First-principles data

We ran HSE06 on Pt on Si's site in 4H-SiC (P63mc) (4H polytype, hexagonal (h) Si site, charge -1, 3 unpaired electrons) (remark: its small supercell probably lowers the symmetry; from a small supercell, whose images affect the defect strongly) and found that its on-site force constant of Pt (softest direction) is 16.0 eV/Å², its on-site force constant of Pt (intermediate direction) is 16.0 eV/Å² and its on-site force constant of Pt (stiffest direction) is 16.1 eV/Å².